Relaxed structures from a DFT study of an O vacancy near the interface of HfO2 on Ge(001)

They can include metastable forms and reference structures, such as a clean host or a free molecule. Learned potentials proposed many of the starting structures, and made any amorphous part.

A periodic cell (Ge88H4Hf37O85, charge +2), relaxed in r2SCAN:
214
Lattice="11.3521 0 0 0 11.3521 0 -0.0988 -0.4446 27.7928" pbc="T T T"
Ge 0.388 2.467 0.521
Ge 8.221 5.514 0.534
Ge 5.928 7.918 0.486
Ge 11.165 8.734 0.531
Ge 2.672 0.069 0.583
Ge 3.333 5.009 0.606
Ge 5.149 3.242 0.653
Ge 8.84 11.27 0.721
Ge 9.85 7.019 1.726
Ge 7.102 9.785 1.717
Ge 4.22 1.388 1.924
Ge 1.495 4.133 1.941
Ge 4.226 6.903 1.919
Ge 6.965 4.106 2.041
Ge 1.344 9.931 2.005
Ge 10.118 1.407 2.099
Ge 11.314 5.617 3.189
Ge 5.68 11.237 3.196
Ge 2.815 8.431 3.273
Ge 8.496 8.429 3.267
Ge 2.8 2.701 3.442
Ge 8.512 2.76 3.373
Ge 5.653 5.615 3.454
Ge 0.033 11.281 3.547
Ge 7.075 1.281 4.704
Ge 9.921 4.249 4.732
Ge 1.372 7.008 4.677
Ge 4.251 9.87 4.696
Ge 4.217 4.167 4.808
Ge 7.081 7.077 4.779
Ge 9.867 9.829 4.781
Ge 1.428 1.363 4.921
Ge 5.675 2.734 6.144
Ge 2.776 5.616 6.148
Ge 11.324 8.416 6.139
Ge 2.87 -0.087 6.22
Ge 8.458 -0.083 6.177
Ge 11.311 2.827 6.212
Ge 8.502 5.658 6.174
Ge 5.645 8.486 6.176
Ge 4.276 1.366 7.622
Ge 9.864 1.375 7.579
Ge 1.383 4.25 7.626
Ge 7.067 4.2 7.554
Ge 4.18 7.057 7.559
Ge 9.908 7.061 7.616
Ge 1.379 9.846 7.565
Ge 7.049 9.898 7.627
Ge 5.607 5.625 8.945
Ge 11.298 -0.068 8.956
Ge 2.83 2.811 8.998
Ge 8.482 2.824 9.004
Ge 11.313 5.664 9.043
Ge 2.764 8.452 9.013
Ge 8.5 8.508 9.029
Ge 5.655 -0.042 9.064
Ge 1.365 1.366 10.33
Ge 7.018 7.065 10.337
Ge 7.084 1.413 10.437
Ge 9.914 4.231 10.439
Ge 4.206 4.265 10.448
Ge 4.166 9.887 10.415
Ge 1.322 7.109 10.493
Ge 9.92 9.928 10.495
Ge 2.709 -0.033 11.793
Ge 0.028 2.773 11.793
Ge 5.638 2.815 11.827
Ge 8.459 5.718 11.758
Ge 5.594 8.45 11.772
Ge 8.542 0.066 11.887
Ge 2.71 5.657 11.867
Ge 11.299 8.532 12.012
Ge 4.097 1.432 13.148
Ge 6.996 9.982 13.099
Ge 7.162 4.197 13.168
Ge 4.113 7.094 13.24
Ge 1.292 4.254 13.301
Ge 9.817 7.065 13.349
Ge 10.002 1.462 13.355
Ge 1.374 10.019 13.448
Ge 5.768 5.75 14.347
Ge 5.441 -0.087 14.428
Ge 9.059 3.392 14.513
Ge 10.765 5.177 14.534
Ge 8.121 8.418 14.564
Ge 2.631 2.696 14.654
Ge 3.122 8.839 14.687
O 6.696 7.284 14.784
Ge 0.214 0.345 14.946
O 4.352 10.079 15.287
H 6.23 0.632 15.52
O 1.488 1.529 15.536
H 11.177 5.39 15.979
O 3.555 2.934 16.126
O 5.668 5.316 16.078
O 8.712 2.994 16.249
O 2.846 5.673 16.284
O 2.6 8.55 16.336
O 8.026 8.798 16.314
O 10.816 0.091 16.56
O 8.383 5.927 16.676
Hf 6.582 7.156 16.924
O -0.016 8.039 17.029
O 7.879 0.378 17.112
O 4.366 0.61 17.333
O 4.964 8.115 17.316
Hf 1.796 6.933 17.436
O 5.75 3.083 17.481
Hf 7.488 4.228 17.472
Hf 3.983 4.527 17.476
O 1.989 10.878 17.496
Hf 2.597 1.431 17.634
Hf 4.019 9.846 17.591
Hf 9.517 1.511 17.7
Hf 6.223 1.193 18.002
O 0.202 5.705 17.973
O 2.057 3.394 18.059
Hf 9.809 6.936 18.109
Hf 0.304 9.818 18.125
Hf 8.115 9.916 18.184
O 6.061 10.318 18.287
O 6.006 5.625 18.415
O 7.733 7.69 18.566
O 7.94 2.447 18.755
O 10.504 2.981 18.756
O 2.996 5.891 18.782
O 9.862 8.96 18.763
O 9.65 -0.034 18.881
O 1.757 8.496 18.918
O 8.53 4.995 18.988
Hf 0.693 4.179 19.247
O 3.917 9.928 19.587
O 2.705 1.187 19.656
O 4.166 3.764 19.729
O 5.65 0.998 19.889
Hf 6.951 6.384 20.01
O 10.132 6.702 20.01
O 0.445 10.596 20.044
O 7.752 10.253 20.175
Hf 9.002 3.533 20.445
O 6.072 8.128 20.541
Hf 5.747 10.239 20.601
Hf 3.382 5.447 20.739
Hf 4.256 2.103 20.797
O 1.226 2.91 20.776
O 1.261 5.504 20.826
Hf 2.464 9.069 20.804
O 10.161 1.513 21.018
Hf 9.644 10.469 20.951
Hf 0.997 0.941 21.231
O 7.824 5.089 21.269
O 3.372 7.349 21.322
O 5.367 5.726 21.413
O 10.49 4.38 21.459
Hf 10.878 6.738 21.796
O 9.531 8.626 21.902
O 0.887 8.268 21.993
O 4.248 9.52 22.015
O 8.06 2.853 22.147
O 2.047 10.697 22.064
O 5.467 0.278 22.306
O 3.032 1.614 22.329
O 2.945 4.329 22.404
Hf 5.197 7.702 22.387
O 10.959 -0.338 22.514
O 8.425 -0.011 22.488
O 5.226 3.026 22.46
Hf 0.909 3.993 22.529
Hf 6.689 4.386 22.777
O 6.757 9.177 22.83
Hf 9.503 1.624 22.941
O 0.389 1.988 23.136
Hf 3.689 -0.181 23.339
O 9.501 6.407 23.279
O 6.795 6.641 23.279
O 0.658 5.783 23.459
Hf 0.687 9.636 23.508
Hf 8.424 8.196 23.628
Hf 6.803 -0.29 23.831
Hf 3.704 3.199 23.894
O 2.6 9.635 24.195
O 4.643 7.447 24.317
O 9.716 3.393 24.418
O 10.43 8.855 24.506
O 1.719 3.649 24.566
O 4.891 4.654 24.596
O 7.457 1.499 24.659
O 7.408 4.588 24.662
O 5.039 10.492 24.735
O 2.952 1.349 24.79
O 9.996 0.943 24.861
O 8.146 9.898 24.914
Hf 9.343 5.384 25
Hf 0.918 1.595 25.129
Hf 6.125 6.26 25.229
O 0.575 10.923 25.214
Hf 1.408 5.676 25.404
O 8.113 7.016 25.423
Hf 3.685 8.763 25.627
O 2.19 7.45 25.733
Hf 9.92 10.428 25.68
Hf 8.797 2.303 25.879
O 10.974 5.705 26.122
O 5.282 7.76 26.638
O 11.04 2.391 26.683
O 2.621 4.82 26.804
O 8.68 4.112 26.945
O 8.683 0.46 27.027
H 5.528 2.41 27.034
H 0.406 7.917 27.022
O 3.315 9.936 27.214
O 1.52 0.891 27.574
O 6.75 6.023 27.587
O 9.951 9.653 27.661

A periodic cell (Ge88H4Hf37O85), relaxed in r2SCAN:
214
Lattice="11.3521 0 0 0 11.3521 0 -0.0988 -0.4446 27.7928" pbc="T T T"
Ge 0.344 2.424 0.527
Ge 8.157 5.471 0.529
Ge 5.872 7.873 0.495
Ge 11.1 8.678 0.52
Ge 2.613 0.027 0.586
Ge 5.07 3.175 0.622
Ge 3.282 4.948 0.605
Ge 8.793 11.224 0.706
Ge 9.786 6.969 1.728
Ge 7.049 9.737 1.72
Ge 4.161 1.34 1.93
Ge 1.447 4.084 1.949
Ge 4.17 6.834 1.916
Ge 6.889 4.039 2.012
Ge 1.28 9.868 1.989
Ge 10.064 1.352 2.096
Ge 11.261 5.574 3.187
Ge 2.766 8.378 3.249
Ge 5.628 11.189 3.2
Ge 8.445 8.386 3.269
Ge 8.453 2.714 3.35
Ge 5.605 5.557 3.443
Ge 2.75 2.655 3.454
Ge 11.336 11.224 3.537
Ge 7.025 1.238 4.705
Ge 9.86 4.196 4.715
Ge 1.326 6.961 4.675
Ge 4.19 9.809 4.681
Ge 4.172 4.123 4.817
Ge 7.029 7.024 4.773
Ge 9.818 9.779 4.788
Ge 1.371 1.302 4.918
Ge 11.29 8.377 6.141
Ge 5.637 2.696 6.151
Ge 11.265 2.784 6.194
Ge 2.733 5.577 6.153
Ge 8.467 5.62 6.164
Ge 5.6 8.449 6.16
Ge 2.836 11.223 6.206
Ge 8.415 11.235 6.177
Ge 4.229 1.321 7.62
Ge 9.824 1.34 7.582
Ge 1.336 4.193 7.621
Ge 7.034 4.17 7.558
Ge 4.142 7.026 7.561
Ge 9.875 7.013 7.618
Ge 1.346 9.813 7.568
Ge 6.997 9.859 7.622
Ge 5.588 5.611 8.946
Ge 11.278 -0.083 8.953
Ge 2.81 2.79 8.993
Ge 8.456 2.802 9.011
Ge 11.297 5.624 9.038
Ge 2.738 8.427 9.021
Ge 8.486 8.497 9.008
Ge 5.621 -0.066 9.062
Ge 1.346 1.345 10.341
Ge 7.009 7.056 10.334
Ge 7.045 1.392 10.44
Ge 4.186 4.246 10.448
Ge 4.133 9.87 10.434
Ge 9.9 4.196 10.458
Ge 1.298 7.069 10.495
Ge 9.9 9.908 10.49
Ge 2.687 -0.042 11.822
Ge 0.03 2.755 11.82
Ge 5.632 2.82 11.83
Ge 8.469 5.726 11.754
Ge 5.599 8.457 11.771
Ge 8.552 0.084 11.867
Ge 2.728 5.668 11.867
Ge -0.026 8.55 11.985
Ge 6.997 10.013 13.083
Ge 4.08 1.445 13.157
Ge 7.174 4.194 13.171
Ge 1.308 4.263 13.298
Ge 4.124 7.108 13.257
Ge 9.83 7.093 13.323
Ge 10.001 1.44 13.405
Ge 1.355 10.018 13.51
Ge 5.823 5.797 14.33
Ge 5.472 -0.036 14.415
Ge 9.091 3.414 14.503
Ge 10.786 5.213 14.507
Ge 8.182 8.499 14.554
Ge 2.671 2.753 14.687
Ge 3.169 8.889 14.696
O 6.76 7.328 14.784
Ge 0.275 0.409 15.02
O 4.41 10.128 15.325
H 6.252 0.704 15.499
O 1.526 1.621 15.645
H 11.214 5.443 15.945
O 5.732 5.367 16.078
O 3.614 2.976 16.163
O 8.765 3.037 16.266
O 2.906 5.69 16.288
O 8.048 8.846 16.33
O 2.669 8.571 16.365
O 10.875 0.134 16.665
O 8.45 5.979 16.686
Hf 6.645 7.201 16.905
O 0.051 8.054 17.016
O 7.897 0.424 17.076
O 5.036 8.156 17.335
O 4.415 0.668 17.357
Hf 1.863 6.942 17.434
O 5.808 3.133 17.468
Hf 7.551 4.272 17.462
Hf 4.071 4.569 17.475
O 2.072 10.901 17.499
Hf 2.643 1.483 17.639
Hf 4.084 9.891 17.573
Hf 9.542 1.533 17.698
Hf 6.27 1.25 18.005
O 0.255 5.738 17.985
O 2.109 3.44 18.097
Hf 9.863 6.987 18.09
Hf 0.409 9.814 18.104
Hf 8.137 9.96 18.178
O 6.098 10.369 18.303
O 6.058 5.652 18.417
O 7.792 7.723 18.575
O 9.919 9.048 18.711
O 7.958 2.509 18.762
O 10.532 2.997 18.761
O 3.093 5.94 18.786
O 9.497 0.069 18.971
O 8.599 5.035 18.985
O 1.783 8.495 18.951
Hf 0.713 4.201 19.245
O 3.945 9.931 19.583
O 2.74 1.208 19.677
O 4.226 3.762 19.747
O 5.704 1.023 19.9
Hf 6.999 6.42 19.994
O 10.18 6.776 19.996
O 0.408 10.697 19.983
O 7.757 10.161 20.204
Hf 9.032 3.552 20.432
O 6.061 8.125 20.527
Hf 5.769 10.249 20.591
Hf 3.424 5.442 20.736
Hf 4.293 2.098 20.816
O 1.24 2.924 20.778
O 1.308 5.512 20.81
Hf 2.519 9.053 20.819
Hf 9.637 10.496 20.941
O 10.18 1.575 21.035
Hf 1.01 0.958 21.215
O 7.86 5.119 21.257
O 10.519 4.432 21.443
O 5.4 5.727 21.421
O 3.396 7.337 21.36
Hf 10.888 6.747 21.794
O 9.547 8.632 21.916
O 0.903 8.279 21.974
O 4.272 9.526 22.018
O 2.058 10.698 22.034
O 8.072 2.882 22.136
O 5.466 0.295 22.298
O 3.047 1.621 22.342
O 2.969 4.331 22.408
Hf 5.227 7.706 22.387
O 10.968 -0.326 22.494
O 8.423 0.022 22.464
O 5.243 3.042 22.493
Hf 0.934 4.006 22.521
Hf 6.71 4.411 22.751
O 6.773 9.184 22.822
Hf 9.51 1.652 22.943
O 0.394 2.002 23.142
Hf 3.689 -0.174 23.336
O 9.515 6.402 23.291
O 6.811 6.651 23.282
O 0.688 5.799 23.44
Hf 0.683 9.644 23.485
Hf 8.434 8.192 23.628
Hf 6.809 -0.281 23.819
Hf 3.71 3.208 23.914
O 2.598 9.635 24.175
O 4.652 7.459 24.311
O 9.691 3.387 24.417
O 10.443 8.852 24.502
O 1.718 3.654 24.557
O 7.378 4.597 24.646
O 7.451 1.496 24.66
O 4.845 4.672 24.661
O 5.045 10.507 24.725
O 9.993 0.934 24.85
O 2.949 1.352 24.801
O 8.158 9.903 24.893
Hf 9.316 5.377 25.009
Hf 0.915 1.594 25.134
Hf 6.108 6.261 25.242
O 0.577 10.923 25.194
Hf 1.402 5.67 25.399
O 8.109 7.018 25.432
Hf 3.67 8.758 25.622
O 2.189 7.443 25.724
Hf 9.927 10.421 25.678
Hf 8.797 2.279 25.89
O 10.961 5.686 26.099
O 5.25 7.752 26.642
O 11.014 2.377 26.68
O 2.556 4.796 26.812
O 8.648 4.092 26.928
O 8.669 0.435 27.012
H 5.425 2.343 26.994
H 0.326 7.855 27.007
O 3.28 9.929 27.194
O 1.469 0.852 27.559
O 6.702 5.991 27.554
O 9.907 9.615 27.637

A periodic cell (Ge88H4Hf37O85), relaxed in r2SCAN:
214
Lattice="11.3521 0 0 0 11.3521 0 -0.0988 -0.4446 27.7928" pbc="T T T"
Ge 0.397 2.405 0.502
Ge 8.216 5.468 0.546
Ge 5.922 7.879 0.489
Ge 11.173 8.701 0.509
Ge 2.693 0.014 0.612
Ge 5.173 3.193 0.641
Ge 3.359 4.964 0.579
Ge 8.852 11.238 0.719
Ge 9.865 6.98 1.707
Ge 7.121 9.741 1.707
Ge 4.251 1.342 1.921
Ge 1.511 4.084 1.904
Ge 4.236 6.851 1.919
Ge 6.981 4.05 2.046
Ge 1.361 9.867 2.002
Ge 10.138 1.365 2.096
Ge -0.011 5.573 3.164
Ge 5.712 11.193 3.192
Ge 2.834 8.377 3.274
Ge 8.522 8.386 3.253
Ge 2.827 2.665 3.42
Ge 8.538 2.713 3.373
Ge 5.675 5.568 3.447
Ge 0.061 11.232 3.53
Ge 7.11 1.229 4.701
Ge 9.958 4.204 4.717
Ge 1.397 6.952 4.669
Ge 4.282 9.82 4.683
Ge 4.244 4.117 4.793
Ge 7.115 7.028 4.763
Ge 9.904 9.781 4.764
Ge 1.466 1.309 4.895
Ge 5.704 2.686 6.13
Ge 2.812 5.567 6.134
Ge 0.003 8.366 6.128
Ge 0.003 2.772 6.185
Ge 8.54 5.613 6.161
Ge 5.685 8.439 6.159
Ge 2.906 11.216 6.207
Ge 8.506 11.22 6.163
Ge 7.105 4.149 7.533
Ge 4.225 7.006 7.539
Ge 4.316 1.314 7.609
Ge 9.917 1.325 7.562
Ge 1.429 4.185 7.598
Ge 9.947 7.012 7.608
Ge 1.419 9.79 7.554
Ge 7.105 9.842 7.601
Ge -0.007 -0.121 8.948
Ge 5.654 5.577 8.93
Ge 5.724 -0.091 9.027
Ge 2.872 2.76 8.986
Ge 8.531 2.778 8.975
Ge 0.011 5.594 9.005
Ge 2.816 8.393 8.997
Ge 8.542 8.46 9.023
Ge 1.417 1.315 10.319
Ge 7.064 7.012 10.336
Ge 7.157 1.355 10.408
Ge 4.262 4.212 10.435
Ge 9.962 4.179 10.412
Ge 4.247 9.839 10.365
Ge 1.38 7.011 10.454
Ge 9.961 9.874 10.488
Ge 2.807 -0.095 11.732
Ge 8.528 5.673 11.75
Ge 0.018 2.686 11.773
Ge 5.74 2.783 11.79
Ge 5.628 8.394 11.764
Ge 8.613 0.049 11.896
Ge 2.763 5.581 11.873
Ge 0.04 8.46 11.938
Ge 4.216 1.386 13.08
Ge 7.053 9.931 13.067
Ge 7.262 4.141 13.174
Ge 1.324 4.133 13.257
Ge 4.142 7.05 13.257
Ge 9.909 7.019 13.325
Ge 1.381 10.021 13.3
Ge 10.148 1.313 13.423
Ge 5.856 5.726 14.314
Ge 5.478 -0.158 14.408
Ge 9.158 3.292 14.535
Ge 10.836 5.109 14.512
Ge 8.203 8.393 14.546
Ge 2.659 2.526 14.563
Ge 3.069 8.835 14.63
O 6.762 7.28 14.75
Ge 0.231 0.004 15.111
O 4.303 10.075 15.226
O 1.743 1.136 15.285
H 6.254 0.511 15.544
H 11.25 5.373 15.949
O 5.727 5.325 16.045
O 3.329 2.947 16.131
O 8.757 3.055 16.309
O 2.85 5.734 16.312
O 2.511 8.566 16.282
O 8.056 8.85 16.284
O 8.381 5.974 16.712
Hf 6.537 7.21 16.895
O 11.185 8.083 17.116
O 7.842 0.555 17.227
O 4.959 8.238 17.207
O 4.235 0.652 17.323
O 0.201 1.718 17.353
O 5.673 3.138 17.428
Hf 1.752 6.974 17.445
Hf 2.219 1.519 17.525
Hf 7.415 4.28 17.468
Hf 3.904 4.528 17.495
Hf 3.932 9.96 17.543
O 1.924 10.802 17.562
Hf 9.611 1.754 17.803
O 0.168 5.742 17.924
Hf 6.099 1.238 17.983
O 9.941 -0.238 18.078
Hf 8.134 10.001 18.104
O 2.129 3.514 18.176
Hf 9.73 6.959 18.2
Hf 0.233 9.815 18.152
O 6.05 10.386 18.294
O 5.878 5.71 18.384
O 7.665 7.756 18.549
O 7.864 2.626 18.83
O 2.935 5.949 18.817
O 10.303 3.343 18.988
O 8.326 5.169 19.033
O 1.703 8.442 18.974
O 9.785 8.949 19.09
Hf 0.671 4.282 19.266
O 3.895 9.927 19.565
O 2.546 1.201 19.654
O 4.172 3.846 19.754
O 5.543 1.047 19.895
Hf 6.84 6.429 19.99
O 10.165 6.525 20.056
O 0.34 10.545 20.085
O 7.822 10.476 20.088
Hf 8.894 3.737 20.476
Hf 5.738 10.298 20.527
O 6.096 8.218 20.58
Hf 4.108 2.139 20.716
O 1.123 2.927 20.781
Hf 3.339 5.485 20.761
Hf 2.437 9.069 20.791
O 10.132 1.337 20.887
O 1.212 5.505 20.874
Hf 9.658 10.222 20.975
Hf 0.934 0.919 21.15
O 7.74 5.206 21.347
O 5.313 5.796 21.423
O 3.329 7.377 21.383
O 10.4 4.375 21.68
Hf 10.844 6.683 21.872
O 0.817 8.264 21.99
O 9.439 8.488 21.961
O 4.246 9.548 21.983
O 8.028 2.857 22.146
O 2.004 10.695 22.056
O 5.497 0.235 22.34
O 3.023 1.604 22.33
O 5.188 3.014 22.415
O 2.91 4.301 22.385
Hf 5.184 7.731 22.419
O 8.39 -0.085 22.535
Hf 0.857 3.962 22.543
O 10.896 10.928 22.53
Hf 9.48 1.548 22.816
Hf 6.639 4.358 22.816
O 6.746 9.1 22.953
O 0.336 1.934 23.087
Hf 3.68 -0.204 23.302
O 9.498 6.367 23.396
O 6.749 6.597 23.354
O 0.699 5.793 23.479
Hf 0.673 9.609 23.518
Hf 3.681 3.15 23.845
Hf 8.386 8.128 23.754
Hf 6.778 -0.336 23.864
O 2.588 9.612 24.181
O 4.588 7.401 24.329
O 9.705 3.361 24.437
O 10.412 8.832 24.532
O 1.68 3.611 24.556
O 4.887 4.606 24.55
O 7.311 1.467 24.734
O 7.384 4.518 24.706
O 4.987 10.441 24.747
O 9.903 0.911 24.793
O 2.92 1.328 24.777
O 8.118 9.853 24.999
Hf 0.886 1.59 25.069
Hf 9.325 5.311 25.073
O 0.547 10.927 25.206
Hf 6.077 6.199 25.252
Hf 1.416 5.665 25.404
O 8.074 6.948 25.505
Hf 3.68 8.758 25.619
Hf 9.905 10.429 25.676
Hf 8.728 2.26 25.829
O 2.159 7.452 25.755
O 10.993 5.653 26.15
O 5.265 7.717 26.644
O 11.055 2.313 26.664
O 2.695 4.806 26.764
O 8.697 0.444 27.038
H 5.566 2.365 27.026
O 8.686 4.058 26.969
H 0.416 7.898 26.998
O 3.341 9.891 27.239
O 1.535 0.82 27.614
O 6.717 5.955 27.618
O 9.968 9.634 27.661

A periodic cell (Ge88H4Hf37O85, charge +2), relaxed in r2SCAN:
214
Lattice="11.3521 0 0 0 11.3521 0 -0.0988 -0.4446 27.7928" pbc="T T T"
Ge 0.39 2.452 0.521
Ge 8.223 5.498 0.534
Ge 5.93 7.902 0.485
Ge 11.166 8.718 0.532
Ge 2.673 0.054 0.584
Ge 3.336 4.993 0.605
Ge 5.151 3.227 0.653
Ge 8.842 11.254 0.721
Ge 9.851 7.003 1.726
Ge 7.104 9.769 1.717
Ge 4.222 1.373 1.924
Ge 1.497 4.118 1.94
Ge 4.228 6.888 1.918
Ge 6.967 4.091 2.041
Ge 1.345 9.916 2.005
Ge 10.119 1.392 2.098
Ge 11.316 5.602 3.189
Ge 5.683 11.222 3.196
Ge 2.817 8.416 3.273
Ge 8.497 8.413 3.267
Ge 2.803 2.687 3.442
Ge 8.514 2.744 3.373
Ge 5.655 5.6 3.454
Ge 0.035 11.267 3.547
Ge 7.077 1.266 4.704
Ge 9.924 4.233 4.732
Ge 1.375 6.993 4.676
Ge 4.254 9.855 4.695
Ge 4.219 4.151 4.807
Ge 7.083 7.061 4.779
Ge 9.87 9.814 4.78
Ge 1.43 1.349 4.921
Ge 5.677 2.72 6.144
Ge 2.778 5.601 6.147
Ge 11.326 8.401 6.139
Ge 8.46 -0.098 6.176
Ge 11.313 2.812 6.212
Ge 8.504 5.642 6.174
Ge 5.647 8.471 6.176
Ge 2.873 11.25 6.219
Ge 4.279 1.351 7.621
Ge 9.866 1.36 7.578
Ge 1.386 4.235 7.625
Ge 7.069 4.185 7.553
Ge 4.182 7.042 7.559
Ge 9.911 7.046 7.615
Ge 1.382 9.831 7.564
Ge 7.052 9.883 7.626
Ge 5.61 5.609 8.945
Ge 11.301 -0.083 8.956
Ge 2.833 2.797 8.996
Ge 8.484 2.809 9.004
Ge 11.316 5.649 9.041
Ge 2.767 8.437 9.012
Ge 8.502 8.493 9.028
Ge 5.658 -0.057 9.063
Ge 1.368 1.352 10.328
Ge 7.02 7.051 10.337
Ge 7.087 1.398 10.436
Ge 4.209 4.249 10.448
Ge 9.917 4.217 10.437
Ge 4.169 9.872 10.414
Ge 1.324 7.094 10.493
Ge 9.922 9.912 10.494
Ge 2.713 -0.046 11.79
Ge 0.031 2.76 11.791
Ge 5.641 2.799 11.827
Ge 8.462 5.704 11.757
Ge 5.597 8.435 11.773
Ge 8.544 0.051 11.886
Ge 2.712 5.642 11.866
Ge 11.302 8.517 12.011
Ge 4.102 1.416 13.149
Ge 7.001 9.966 13.101
Ge 7.166 4.181 13.167
Ge 4.116 7.077 13.24
Ge 1.295 4.239 13.3
Ge 9.82 7.049 13.349
Ge 10.006 1.448 13.351
Ge 1.38 10.004 13.443
Ge 5.771 5.732 14.347
Ge 5.444 -0.104 14.431
Ge 9.063 3.376 14.512
Ge 10.769 5.161 14.534
Ge 8.123 8.4 14.567
Ge 2.635 2.681 14.652
Ge 3.125 8.823 14.685
O 6.695 7.268 14.786
Ge 0.22 0.331 14.937
O 4.356 10.06 15.289
H 6.23 0.618 15.522
O 1.492 1.513 15.532
H 11.181 5.378 15.978
O 3.557 2.922 16.125
O 5.669 5.296 16.078
O 8.713 2.975 16.249
O 2.846 5.666 16.288
O 2.594 8.539 16.332
O 8.027 8.78 16.317
O 10.814 0.078 16.545
O 8.377 5.909 16.678
Hf 6.577 7.139 16.926
O -0.027 8.033 17.038
O 7.884 0.358 17.123
O 4.363 0.589 17.333
O 4.956 8.095 17.319
Hf 1.788 6.927 17.438
O 5.748 3.062 17.486
Hf 7.483 4.209 17.47
Hf 3.977 4.515 17.477
O 1.978 10.866 17.5
Hf 2.596 1.415 17.633
Hf 4.01 9.826 17.594
Hf 9.52 1.497 17.7
Hf 6.221 1.172 18.004
O 0.199 5.692 17.971
O 2.055 3.377 18.055
Hf 9.805 6.917 18.116
Hf 0.281 9.82 18.128
Hf 8.116 9.894 18.186
O 6.061 10.297 18.288
O 5.998 5.609 18.415
O 7.727 7.672 18.567
O 7.945 2.423 18.757
O 10.504 2.97 18.756
O 2.978 5.871 18.786
O 9.855 8.93 18.789
O 9.696 -0.071 18.858
O 1.758 8.489 18.911
O 8.519 4.976 18.989
Hf 0.695 4.167 19.245
O 3.918 9.919 19.59
O 2.702 1.173 19.656
O 4.16 3.753 19.729
O 5.645 0.984 19.89
Hf 6.944 6.366 20.011
O 10.129 6.668 20.015
O 0.46 10.564 20.059
O 7.759 10.263 20.169
Hf 9 3.518 20.446
O 6.078 8.117 20.544
Hf 5.747 10.226 20.602
Hf 3.376 5.436 20.742
Hf 4.252 2.091 20.795
O 1.224 2.896 20.776
O 1.254 5.489 20.831
Hf 2.456 9.062 20.799
O 10.162 1.486 21.013
Hf 9.652 10.445 20.951
Hf 0.999 0.926 21.234
O 7.82 5.072 21.27
O 3.37 7.34 21.314
O 5.363 5.714 21.413
O 10.485 4.356 21.47
Hf 10.878 6.721 21.799
O 9.53 8.607 21.901
O 0.887 8.252 21.996
O 4.247 9.507 22.014
O 8.059 2.834 22.145
O 2.048 10.684 22.071
O 5.47 0.263 22.308
O 3.032 1.601 22.328
O 2.943 4.316 22.406
Hf 5.194 7.689 22.387
O 10.96 -0.357 22.517
O 8.429 -0.033 22.492
O 5.224 3.011 22.458
Hf 0.906 3.977 22.532
Hf 6.688 4.369 22.779
O 6.757 9.161 22.831
Hf 9.504 1.604 22.939
O 0.39 1.97 23.134
Hf 3.692 -0.196 23.34
O 9.5 6.391 23.28
O 6.793 6.625 23.279
O 0.655 5.767 23.462
Hf 0.69 9.62 23.512
Hf 8.422 8.179 23.63
Hf 6.805 -0.306 23.832
Hf 3.703 3.184 23.893
O 2.603 9.62 24.198
O 4.641 7.431 24.317
O 9.717 3.377 24.418
O 10.43 8.839 24.505
O 1.717 3.632 24.567
O 4.893 4.637 24.593
O 7.458 1.483 24.659
O 7.409 4.572 24.663
O 5.041 10.475 24.737
O 2.953 1.335 24.79
O 9.996 0.926 24.86
O 8.145 9.88 24.918
Hf 9.344 5.367 25.001
Hf 0.918 1.578 25.129
Hf 6.125 6.244 25.227
O 0.576 10.906 25.217
Hf 1.408 5.66 25.406
O 8.113 7 25.423
Hf 3.686 8.747 25.629
O 2.19 7.435 25.733
Hf 9.92 10.412 25.68
Hf 8.798 2.287 25.878
O 10.974 5.689 26.124
O 5.284 7.744 26.637
O 11.041 2.375 26.683
O 2.623 4.804 26.803
O 8.682 4.096 26.945
O 8.685 0.444 27.027
H 5.531 2.397 27.033
H 0.409 7.9 27.024
O 3.316 9.919 27.216
O 1.521 0.876 27.574
O 6.752 6.007 27.587
O 9.953 9.638 27.661
